DFT results

## H-terminated Si(110) (one H per surface Si atom), band of the rock of CH3 bonded to Si (mixed with the antisymmetric Si-C stretch of CH3 bonded to Si; the 3rd highest in wavenumber of 3 such; 2 modes per cell) at the reacting site after the step Si-H* + SiMe3(NMe2) → Si-SiMe3* + HNMe2, 1.3 nm² cell
rev-vdW-DF2 results
remark: not checked against measurements; the product may have lower forms
per-cell infrared absorption intensity for light polarized normal to the surface: 0.1 km/mol